DFT results

Calculations on TiNi3 [Fm-3m] with LDA yield a formation energy from the elements of -0.34 eV atom⁻¹. Measurements on TiNi3 (D024, P63/mmc) find a formation enthalpy of -140 kJ/mol.
Calculations on Al6N5As [R3] (+0.5% biaxial strain in the (0001) plane) with r2SCAN yield a m$_{e}$* of 0.26 m₀.
With rSCAN, we obtain for barium palladium sulfide (BaPdS$_{2}$) [Cmcm] (-2% biaxial strain in the (001) plane) a calculated min. direct gap of 0.722 eV.
With PBEsol, we obtain for magnesium germanium nitride [Cm] a volume per atom of 11.8 Å^3/atom.